DFT results

According to r²SCAN+rVV10, ZnEt2 adsorbed on bare tetragonal SrTiO3(001), SrO-ended (molecularly adsorbed at 0.83 per nm²) (remark: the real surface's reconstruction is left out) has a net Bader charge on the adsorbate of -0.17 e and a vacuum level shift on adsorption of 0.67 eV.
At the PBEsol + non-self-consistent spin-orbit coupling on rescaled r²SCAN geometries level, an unsupported (0001) film with a thickness of 0.71 nm, made of WC (P-6m2, No. 187) (thickness 5 atomic layers, two W-terminated surfaces, plus an ordered top-side Cl adlayer, areal density 6.8 at./nm²) shows a density of states at the Fermi level (per atom of the conductor) of 0.440 states/(eV atom).